Compound; Space group; System; Theory; Remark; Result
tetragonal CuNb2Sb3; P-4m2, tetragonal; +1.5% uniaxial strain along [001]; r2SCAN+SOC; -; "density of states N(E) averaged over approximately EF ± 0.2 eV 0.568 states/eV per atom; E_strain 2.607 meV atom⁻¹; stress along the uniaxial loading direction (positive for tension) 2.708 GPa"
tetragonal GaRh2Ta; I4/mmm, tetragonal; on the lattice of HfRh2Ga; mBEEF; -; "density of states N(E) averaged over approximately EF ± 0.2 eV 0.596 states/eV per atom; avg. Fermi velocity vF 2.940 10⁵ m/s"
cubic LuPd2Sn; Fm-3m, cubic; -; r2SCAN+SOC; -; "density of states N(E) averaged over approximately EF ± 0.2 eV 0.411 states/eV per atom; avg. Fermi velocity vF 6.040 10⁵ m/s"
orthorhombic CuMo; Amm2, orthorhombic; -; vdW-DF-C09; -; density of states N(E) averaged over approximately EF ± 0.2 eV 0.629 states/eV per atom
AgNi2InSb; P3m1; on the lattice of CoNi2InSb; r2SCAN+rVV10; -; density of states N(E) averaged over approximately EF ± 0.2 eV 0.311 states/eV per atom
tetragonal CdSm2Y; P4mm, tetragonal; -; PBEsol+SOC; -; "density of states N(E) averaged over approximately EF ± 0.2 eV 4.433 states/eV per atom; maximum local spin moment 5.680 Bohr magnetons; maximum absolute site-resolved orbital moment m_orb 1.673 Bohr magnetons"
tetragonal Rh4W; I4/m, tetragonal; on the lattice of CrRh4; DFT-PBEsol; -; density of states N(E) averaged over approximately EF ± 0.2 eV 1.092 states/eV per atom
tetragonal Mo4W5; I4/mmm, tetragonal; -2% biaxial strain in the (100) plane; DFT-r2SCAN; -; "density of states N(E) averaged over approximately EF ± 0.2 eV 0.464 states/eV per atom; E_strain 24.42 meV atom⁻¹; mean in-plane stress σ∥ (positive = tensile) -12.60 GPa"
tetragonal Fe4Si3Ti; P4/mmm, tetragonal; -; DFT-PBEsol; -; "density of states N(E) averaged over approximately EF ± 0.2 eV 0.252 states/eV per atom; isotropic shear modulus μ (Hill approximation) 154.6 GPa; isotropic Young's modulus in the Voigt–Reuss–Hill (VRH) scheme 386.6 GPa; elastic stiffness constant C11 457.9 GPa; elastic stiffness constant C12 164.4 GPa; elastic stiffness constant C13 151.4 GPa"
orthorhombic PdPtW; Cmcm, orthorhombic; -; DFT-PBEsol; -; density of states N(E) averaged over approximately EF ± 0.2 eV 0.615 states/eV per atom
tetragonal GeIr6Si; I-42m, tetragonal; -; WC; -; density of states N(E) averaged over approximately EF ± 0.2 eV 0.582 states/eV per atom
tetragonal Ag2AuHf; I4/mmm, tetragonal; on the lattice of TiAg2Au; DFT-HSE06; doubtful: it relaxed to a cell whose proportions differ from the given one's by over 8%; "density of states N(E) averaged over approximately EF ± 0.2 eV 0.387 states/eV per atom; avg. Fermi velocity vF 5.730 10⁵ m/s"
tetragonal NiPd2Ta; P4/mmm, tetragonal; -1.2% biaxial strain in the (001) plane; WC; -; "density of states N(E) averaged over approximately EF ± 0.2 eV 1.717 states/eV per atom; avg. Fermi velocity vF 1.784 10⁵ m/s; maximum local spin moment 0.000 Bohr magnetons; spin polarization near EF 15.79 %"
orthorhombic SnZr3; Pmmn, orthorhombic; -; optB86b-vdW; -; density of states N(E) averaged over approximately EF ± 0.2 eV 0.866 states/eV per atom
orthorhombic La2NiSn3; Pmm2, orthorhombic; -; r2SCAN+rVV10; -; density of states N(E) averaged over approximately EF ± 0.2 eV 0.455 states/eV per atom
orthorhombic Ir3Rh; Cmmm, orthorhombic; -; DFT-PBEsol; -; "density of states N(E) averaged over approximately EF ± 0.2 eV 1.030 states/eV per atom; avg. Fermi velocity vF 6.059 10⁵ m/s; Drude ħω_p (rms average over x, y and z) 9.935 eV; direction-averaged resistivity scaling figure of merit (ρ0λ) 3.777 10⁻¹⁶ Ω m²"
orthorhombic C3NNb2Ti2; Cmmm, orthorhombic; -; DFT-HSE06; -; density of states N(E) averaged over approximately EF ± 0.2 eV 0.256 states/eV per atom
tetragonal HfNi2Si2; I4/mmm, tetragonal; -; DFT-r2SCAN; -; "density of states N(E) averaged over approximately EF ± 0.2 eV 0.496 states/eV per atom; Drude ħω_p (rms average over x, y and z) 5.494 eV; intraband plasma energy for polarisation parallel to the basal plane 4.774 eV; Drude plasma energy ħω_p along the c axis 6.706 eV; direction-averaged resistivity scaling figure of merit (ρ0λ) 9.701 10⁻¹⁶ Ω m²; basal-plane resistivity scaling figure of merit (ρ0λ) 11.85 10⁻¹⁶ Ω m²"
orthorhombic IrMoPtW; Pmmm, orthorhombic; -; DFT-r2SCAN; -; "density of states N(E) averaged over approximately EF ± 0.2 eV 0.546 states/eV per atom; avg. Fermi velocity vF 5.204 10⁵ m/s; Drude ħω_p (rms average over x, y and z) 6.214 eV; direction-averaged resistivity scaling figure of merit (ρ0λ) 9.562 10⁻¹⁶ Ω m²"
rhombohedral MnTa2V3; R-3m, rhombohedral; -; DFT-PBEsol; -; density of states N(E) averaged over approximately EF ± 0.2 eV 0.464 states/eV per atom
cubic Mo3W5; Im-3m, cubic; on the lattice of Ta5Mo3; DFT-r2SCAN; -; density of states N(E) averaged over approximately EF ± 0.2 eV 0.459 states/eV per atom
SrAuZn2Sn; Imm2; -; DFT-r2SCAN; -; "density of states N(E) averaged over approximately EF ± 0.2 eV 0.415 states/eV per atom; Drude ħω_p (rms average over x, y and z) 5.532 eV; direction-averaged resistivity scaling figure of merit (ρ0λ) 13.21 10⁻¹⁶ Ω m²"
tetragonal CuFePd2; P4/mmm, tetragonal; +0.75% uniaxial strain along [001]; DFT-PBEsol; -; "density of states N(E) averaged over approximately EF ± 0.2 eV 0.670 states/eV per atom; avg. Fermi velocity vF 4.514 10⁵ m/s; spin polarization near EF -49.19 %; maximum local spin moment 3.002 Bohr magnetons; E_strain 0.147 meV atom⁻¹; stress along the uniaxial loading direction (positive for tension) 0.688 GPa"
In3PSb2; P3m1; -; DFT-HSE06; -; density of states N(E) averaged over approximately EF ± 0.2 eV 0.022 states/eV per atom